DFT results

Crystal  Symmetry  System  Theory  Remark  Work function [eV]
tetragonal CoPt3(110) slab  No. 123  3.8 Å slab  DFT (r2SCAN)  -  5.50
orthorhombic Pt4Pd3(010) slab  No. 71  5.9 Å slab  HISS  -  5.65
orthorhombic GdPd2Si(100) slab  No. 62  3.7 Å slab  HISS  doubtful  2.56
Hf2NbCN2  I4mm  (110) surface, 11.2 Å film  vdW-DF3-opt1  -  3.18
BaCd  -  (110)-cut slab, t ≈ 9 Å, outermost Ba atoms replaced with Y  DFT-PBEsol  -  3.44
PuSb  Fm-3m  (001) surface, 15.3 Å film  DFT-PBEsol  -  4.09
monoclinic V5Pd7(110) slab  No. 12  10.3 Å slab  hybrid DFT (HSE06)  -  4.50
Ta8Ni  I4/mmm  (110) surface, 13.5 Å film  DFT (r2SCAN)  -  4.88
VCr2Mn  F-43m  (110) surface, 10.0 Å film  DFT-PBEsol  doubtful  4.92
LaRhGe2  Cmcm  (001) surface, 8.7 Å film  vdW-DF2  -  3.81
orthorhombic IrRh(110) slab  No. 59  8.8 Å slab  v2-sregTM  -  5.38
trigonal YCr2O6(11-20) slab  No. 162  9.8 Å slab  DFT-PBEsol  -  5.29
CaGe2  -  (11-20)-cut slab, t ≈ 10 Å, outermost Ca atoms replaced with Ba  AM05  -  1.85
tetragonal Ta5Rh4Pt(101) slab  No. 123  11.2 Å slab  hybrid DFT (HSE06)  -  4.06
Hf2Se  -  (0001)-cut slab, t ≈ 12 Å, outermost Hf atoms replaced with Sn  r²SCAN+SOC  doubtful  3.26
FeB-type ZrGe(110) slab  -  3.4 Å slab  r²SCAN+D3(BJ)  -  3.71
MgPdAu6  Fmmm  (110) surface, 4.7 Å film  hybrid DFT (HSE06)  doubtful  5.11
rhombohedral Hf2C(11-20) slab  No. 166  4.9 Å slab  mBEEF  -  3.34
tetragonal Ge2C(100) slab  No. 119  5.2 Å slab  DFT (r2SCAN)  -  5.18
tetragonal MoNi2(001) slab  No. 139  16.1 Å slab  vdW-DF3-opt1  -  4.50
orthorhombic Y2AgSe(110) slab  No. 63  7.8 Å slab  optPBE-vdW  -  3.18
orthorhombic PtAu(100) slab  No. 65  5.6 Å slab  hybrid DFT (HSE06)  -  5.10
trigonal Ba6NiAu(10-10) slab  No. 163  13.3 Å slab  hybrid DFT (HSE06)  -  2.33
Au2InSn  -  (11-20)-cut slab, approximately 8 Å thick, indexed in the ordered unit cell, with Bi on the outermost In sites  MVS  -  4.19
Ti2Ni2AlBi  I-42d  (110) surface, 8.3 Å film  DFT (LDA)  -  4.30
tetragonal ZrCo2P2(100) slab  No. 139  3.7 Å slab  hybrid DFT (HSE06)  doubtful  4.60
rhombohedral Y2Ga2Se(11-20) slab  No. 166  4.1 Å slab  DFT (r2SCAN)  -  3.68
TiTaWAl  -  (110)-cut slab, t ≈ 12 Å, outermost Al atoms replaced with Cu  DFT-PBEsol  -  4.64
YCoGe2  Cmcm  (001) surface, 8.2 Å film  hybrid DFT (HSE06)  -  4.40
Ta3GeSi5  -  (001) film, about 13 Å thick ({0001} on the underlying hexagonal axes), with Ga for the outermost Si  r²SCAN+rVV10  -  4.14
cubic MgPtAgGa(110) slab  No. 216  4.5 Å slab  DFT (r2SCAN)  -  3.73
WMo  -  (100) film, about 8 Å thick, with Ru for the outermost Mo  hybrid DFT (HSE06)  -  4.05